DFT results

compound & system & method & remark & result \\
\hline
decomposition of adsorbed NiO(acac) to adsorbed Ni(acac) and an adsorbed O atom on Ni(111) & acac: acetylacetonate & harmonic transition-state theory on rev-vdW-DF2 & this method missed its lab check on barriers & log10 of the forward rate constant in s⁻¹ (200 °C) 9.1; log10 of the forward rate constant in s⁻¹ (300 °C) 9.8; log10 of the forward rate constant in s⁻¹ (400 °C) 10.2; log10 of the backward rate constant in s⁻¹ (300 °C, per site at unit coverages) 10.2 \\
Ir(111) with a quarter monolayer of O adsorbed at fcc hollows in a (2×2) pattern & surface Ir atom (bonded to 9 Ir, and to C and Co of the adsorbate; 1.1 Å below the adsorbate-free surface's top heavy atom; one of 2 alike) beside reacted dicobalt hexacarbonyl tert-butylacetylene (split into C10H10Co2O4 (on Ir), CO (on Ir and O) and CO2 (with O from the slab, with no bond to the surface)), surface coverage 0.98 nm⁻² & RPBE ΔSCF on r2SCAN+rVV10 geometries & its lab check passed, but had no case like this; other products may be lower & core-level Ir 4f7/2 binding energy (from the Fermi level, calibrated to one measured line) 60.66 eV; core-level Ir 4f7/2 binding-energy shift (relative to the substrate's own line) -0.15 eV \\
amorphous indium-gallium oxide (3:1 In:Ga) & Ga atom (bonded to 4 O at 1.84 to 1.88 Å), defect-free, melt-quenched sample 4 & HSE06 on r2SCAN geometries & such values missed their lab check; a learned potential made the glass & quadrupole coupling C_Q of ⁷¹Ga 17.9 MHz \\
amorphous gallium-zinc oxide (1:2 Ga:Zn) & O atom (bonded to 2 Ga and 1 Zn at 1.88 to 2.03 Å), defect-free, melt-quenched sample 2 & LAK on r2SCAN geometries & such values missed their lab check; a learned potential made the glass & quadrupole coupling C_Q of ¹⁷O 5.42 MHz \\
aqueous conversion of [VCl(OH)(H2O)4]⁺ (octahedral, triplet) to [VCl(OH)(H2O)3]⁺ (trigonal bipyramidal, triplet) & mass-balanced with liquid-phase water & LC-ωPBE-D3(BJ)/SMD//B3LYP-D4 with no outer waters & not checked against measurements & standard Gibbs energy change at 25 °C 19.0 kJ/mol \\
a-InGaZnO$_4$ (low density, 5.24 g/cc) & O atom (bonded to 2 In and 2 Zn; 3.01 Å from the defect) at an O vacancy holding one H (charge -1; as H on metal; the missing O was bonded to 2 In and 1 Ga; nearest metals In at 1.6 Å, In at 2.0 Å, In at 2.9 Å, In at 3.5 Å and Ga at 3.5 Å) & LAK on r2SCAN geometries & such values missed their lab check; a learned potential made the glass; metals trap two of the electrons, and in HSE06 such forms are almost never as stable as charge +1 & quadrupole coupling C_Q of ¹⁷O 3.53 MHz \\
Cl adatom on hcp Ru(11$\bar{2}$0), one per simulation cell & surface unit cell of area 80 Å² & DFT-r2SCAN & not checked against measurements & fraction of reflected electrons that keep their in-plane wavevector 0.75; fraction of electrons reflected into another band 0.49 \\
reaction SiCl2SiCl3* → SiCl3* + SiCl2* on Si-terminated C54-TiSi2(111) precovered with 8.8 Si per nm² & simulation cell of 1.36 nm² in the surface plane & harmonic transition-state theory on RPBE//rev-vdW-DF2 & the barrier may be too high, as the path starts above the reactants' lowest state & log10 of the forward rate constant in s⁻¹ (200 °C) -0.5; log10 of the forward rate constant in s⁻¹ (300 °C) 1.8; log10 of the forward rate constant in s⁻¹ (400 °C) 3.5; log10 of the backward rate constant in s⁻¹ (300 °C, per site at unit coverages) 0.8 \\
gaseous GeO2 & name: germanium dioxide & binary-encounter-Bethe (BEB) theory on Hartree-Fock orbitals with an ωB97M-V threshold & - & peak total electron-impact ionization cross section 5.59 Å² \\
gas-phase dissociation Mn(allyl)2⁻ → Mn(allyl)⁻ + allyl & - & ωB97M-V//ωB97X-D3(BJ) & not checked against measurements; a ground state's spin is unsure & dissociation energy at 0 K 2.03 eV \\
Si(100)-(2×1), with one Cl on each dimer atom & etch step (*Si)SiCl3 + HCl(g) → *SiH + SiCl4(g) (HCl breaking the last Si-Si back bond; once the site has reacted with 2 Cl2; Ge in place of one of the site's Si neighbours), 1.18 nm² cell & RPBE//r2SCAN+rVV10 & r2SCAN+rVV10 missed its lab check on barriers; a barrierless path may exist; a higher saddle may lie on the way; a lower path may exist; includes the strain of a crowded layer; other bonds change too; the saddle covers only a later part of the step; the saddle covers only part of the step & reverse barrier (from the adsorbed products) 3.66 eV \\
the fifth intermediate in the aqueous cleavage of the Si-N bond of Si(NHSiH3)3-NH2 (a cluster model of silicon nitride) by water (helped by H3PO4) & 3 further explicit waters, etchant at 1 mol/L, associative path; at this point: adduct & B3LYP-D4/C-PCM & - & Si-N distance (bond to the leaving group) 1.996 Å; Si-O distance (new bond) 1.666 Å; angle between the new bond and the bond to the leaving group 86 degrees \\